Computed values

When interstitial W in monoclinic HfO2 (P21/c) (charge +1, spin 1/2, about C1 symmetry, nucleus: O with 4 Hf at 2.13 to 2.35 Å, 2.85 Å from the atom with the most spin) is calculated with hybrid DFT (HSE06), the ¹⁷O HFC principal value Aii (lowest in magnitude) is -24.0 MHz, the intermediate-magnitude principal value of the ¹⁷O hyperfine tensor is -24.1 MHz, the ¹⁷O A-tensor eigenvalue of largest magnitude is -43.8 MHz and the core-polarisation term of the isotropic ¹⁷O HFCC is 4.87 MHz.

When the aqueous cleavage of the Si-O bond of Si(NH2)(OH)2-OSiH3 (a cluster model of silicon oxynitride) by HF2⁻ (3 further explicit waters, etchant at 1 mol/L, an alternative to the lowest path found, associative path) is calculated with ωB97M-V/SMD//B3LYP-D4 (remark: this method missed its lab check), the free energy of activation ΔG_act (25 °C, max. rise from reactants or any prior minimum) is 72.8 kJ/mol.

When Cl at the coincidence heterointerface of Cu(111) on Si-terminated 3C-SiC(111) (one solute atom per 0.72 nm², matched at 13:9 surface cells, rotated by 13.9°, SiC strained by -1.4% and -1.4%) is calculated with DFT (PBEsol) (remark: the same calculation in r2SCAN missed its lab check; an idealized interface, with no sites tried inside the SiC; the conductor would break within itself first; includes a transfer of charge that parted faces wouldn't have), the Rice-Wang strengthening energy per solute atom (positive = strengthening, negative = embrittling), solute remaining on the SiC surface is -3.57 eV.

We ran r²SCAN+rVV10 on the reaction [C6H6N]* + RuCp2 → C5H5* + [C6H6N]Ru(C5H5) (RuCp2 = bis(cyclopentadienyl)ruthenium) at a full inhibitor layer of aniline (bound by aniline → C6H6N* + ½ H2; 5.4 per nm²) on bare Cu(111) (1.48 nm² cell) (remark: not checked against measurements; a higher saddle may lie on the way; a surface atom is drawn up, over an unknown barrier; an inhibitor lifts off the surface, over an unknown barrier; from a constrained structure, not a true saddle; includes a rearrangement of the surface; the products lie above the transition state; the top may be a constrained point on the way into the layer) and found that its apparent barrier (transition state vs. separated reactants) is 3.36 eV.

We ran RPA+rSE@PBEsol//r²SCAN+rVV10 on HfCl4/a-Si3N4 (4.3 F nm⁻², 4.3 NH nm⁻²) (coverage 0.86 per nm², intact) (remark: not checked against measurements; one small patch, and a learned potential made the glass; the surface is metastable, as it has a lower form) and found that its E_ads (negative for stable adsorption) is -1.00 eV.

We ran RPBE//rev-vdW-DF2 on CoCl2(ads) → CoCl(ads) + Cl(ads) on CoAl(110) with mixed Al/Co termination (remark: it probably has a faster way to split; no saddle was found on the path; the top lies below the separated reactants or products) and found that its proposed-path barrier height above the adsorbed initial state is -0.19 eV and its maximum energy along the proposed reaction path, relative to the gas-phase reactant is -1.96 eV.

We ran harmonic transition-state theory on optB88-vdW//rev-vdW-DF2 on the dissociation step c-CH(O)CHCHCHCH(ad) → c-C5H5(ad) + O(ad) on molybdenum (321) (remark: the same calculation in rev-vdW-DF2 missed its lab check on barriers) and found that its log₁₀ of the forward rate constant kf (s⁻¹) at 200 °C is 11.0, its log₁₀ of the forward rate constant kf (s⁻¹) at 300 °C is 11.4, its log₁₀ of the forward rate constant kf (s⁻¹) at 400 °C is 11.7 and its log10 of the reverse rate constant in s⁻¹ at 300 °C, per site at unit coverages is -6.5.

We ran RPBE on a Re_Ta center in bcc tantalum (remark: the same calculation in PBEsol missed its lab check) and found that its triply degenerate eigenvalue of the elastic dipole tensor (> 0 for dilatation of the crystal) is -5.2 eV.